Computed values

gas-phase reaction Ge(OMe)4 + HF → GeF(OMe)3 + MeOH | transition-state theory on r²SCAN-D4//PBE0-D3(BJ) (remark: not checked against measurements; the barrier from the reactants' complex may be much higher) | log10 of the rate per molecule in s⁻¹ under 100 Pa of the co-reactant (200 °C): 1.5 | log10 of the rate per molecule in s⁻¹ under 100 Pa of the co-reactant (300 °C): 1.7 | log10 of the rate per molecule in s⁻¹ under 100 Pa of the co-reactant (400 °C): 1.8
one Au atom on a perfect GaSe monolayer without a substrate | HSE06+rVV10 on r²SCAN+rVV10 geometries (remark: the same calculation in r2SCAN+rVV10 missed its lab check) | binding energy (at its deepest site, against the free atom, positive if bound): 1.37 eV
gas-phase TiF4 + Al(C2H5)3 ligand-exchange product complex before dissociation into Ti(C2H5)F3 and Al(C2H5)2F, singlet state | ωB97X-D3(BJ) | Ti-F distance (bond that the reaction breaks): 2.03 Å | Ti-F Mayer bond order (bond that the reaction breaks): 0.39 | Al-C distance (bond that the reaction breaks): 4.09 Å | Al-C Mayer bond order (bond that the reaction breaks): 0.00 | Ti-C distance (bond that the reaction forms): 2.02 Å | Ti-C Mayer bond order (bond that the reaction forms): 1.17
amorphous In-Ga-Zn oxide (In:Ga:Zn = 5:1:3), Zn atom (bonded to 4 O; 3.56 Å from the defect) at interstitial H (charge -1; as H on metal; nearest metals In at 1.8 Å, Zn at 1.9 Å, In at 2.7 Å, Zn at 2.8 Å and Zn at 3.6 Å) | r²SCAN (remark: not checked against measurements; a learned potential made the glass; usually not the lowest form at this charge; without the cell's charged background, about 0.2 eV higher per unit of positive charge; with the core hole its sign may differ) | initial-state Zn 1s binding-energy shift (relative to its element's mean in the defect-free film): -0.35 eV | initial-state Zn 1s binding-energy shift (relative to the same atom without the defect): -0.20 eV
a-InGaZnO4, In atom (with a share of the trapped electrons; neighbours O at 2.09, 2.18, 2.28 and 2.44 Å; nearest metal Zn at 2.54 Å; 4.86 Å from the defect) at an O vacancy holding one H (charge -1; as H on metal; the missing O was bonded to 1 Ga and 3 Zn; nearest metals Zn at 1.8 Å, Zn at 1.9 Å, Zn at 2.0 Å, Ga at 3.0 Å and In at 3.3 Å) | r²SCAN (remark: a learned potential made the glass; it may ionize in a larger cell; metals trap two of the electrons, and in HSE06 such forms are almost never as stable as charge +1) | gain of s electrons in the atom's sphere (relative to the same atom without the defect): 0.20
initially bare NiAl(110), after adsorbing 8.7 O per nm², 0.92 nm² cell | r²SCAN+rVV10 (remark: a rebuilt layer, which a real surface needn't reach; r2SCAN+rVV10's magnetism here may be an artefact; this method missed its lab check on level shifts) | work function: 5.23 eV | change in work function from the unmodified surface: 0.35 eV
anion dissociation (SeHBr⁻ → SeH + Br⁻, gas phase) | ωB97M-V//ωB97X-D3(BJ) (remark: not checked against measurements) | dissociation energy at 0 K: 0.59 eV
titanium-doped HfO2, monoclinic P21/c polymorph, 25% cation-site doping, fully relaxed, single Hf24Ti8O64 SQS | HSE (remark: not checked against measurements) | mean optical permittivity: 4.62
Ti2N (space group P42/mnm), Ru on N's site | optB86b-vdW on r²SCAN geometries (remark: not checked against measurements) | solution energy (against bulk Ru and N2): 7.34 eV
hexagonal lanthanum oxide, defect pair of the O vacancy and the O vacancy, charge +1, spin 1/2, on the O site with 6 La at a mean 2.73 Å and the O site with 4 La at a mean 2.39 Å, about Cs symmetry, nucleus: La with 5 O at 2.32 to 2.77 Å, 4.09 Å from the atom with the most spin, mean of 2 alike | r²SCAN on HSE06 geometries | net spin on the atom (in its Voronoi cell): 0.072 electrons
monoclinic zirconia (space group P21/c), Zr vacancy, charge -1, spin 1/2, about C1 symmetry, nucleus: Zr with 7 O at 1.92 to 2.75 Å, 2.75 Å from the atom with the most spin | DD-PBE0 on HSE06 geometries (remark: the state is in doubt; the isotropic part lacks core polarization) | axial ⁹¹Zr hyperfine coupling b (A∥ = a + 2b): 0.09 MHz
bixbyite In2O3 (space group Ia-3), F on O's site next to a vacancy of In, charge -1, spin 1/2, on the In site with 6 O at a mean 2.19 Å, about C1 symmetry, nucleus: In with 6 O at 2.11 to 2.27 Å, 2.27 Å from the atom with the most spin | PBEsol on HSE06 geometries (remark: this charge is never the stable one; the sign means little, as η is near 1) | quadrupole coupling eQVzz/h of ¹¹⁵In: -177 MHz
hydroxylated wurtzite ZnO(0001), with 5.6 bridging OH per nm², etch step *Zn + *OH + HBr(g) → *Zn-Br + H2O(g) (HBr turning OH into H2O), 1.08 nm² cell | r²SCAN+rVV10 (remark: not checked against measurements; a better way to the gas may need less; the polar slab has an unscreened field) | desorption energy of the gaseous product: 1.18 eV
Cr-doped zinc-blende AlN (33.3% of cations replaced), fully relaxed, single Al32Cr16N48 SQS | r²SCAN (remark: not checked against measurements; a structure has almost no gap, so the k-mesh may be too coarse; an electronic state is unsure) | energy relative to the wurtzite phase: 4.3 meV per formula unit
tetragonal molybdenum disilicide (space group I4/mmm), (112) surface plane, outer planes as cut: Si/Mo/Si/Si at depths of 0.0/0.6/1.3/2.0 Å, axes: 3.2 × 3.2 × 7.9 Å | optB88-vdW//rev-vdW-DF2 (remark: not checked against measurements) | surface energy: 2.4 J/m2
a-In–Ga–Zn–O with cation ratio In:Ga:Zn = 4:2:3, O atom (bonded to 2 In and 2 Zn; 2.80 Å from the defect) at an O vacancy (charge +2; the missing O was bonded to 2 In, 1 Ga and 1 Zn; nearest metals Ga at 2.0 Å, In at 2.1 Å, In at 2.5 Å, Zn at 2.6 Å and Zn at 3.2 Å) | LAK on r²SCAN geometries (remark: such values missed their lab check; a learned potential made the glass) | quadrupole coupling C_Q of ¹⁷O: 3.11 MHz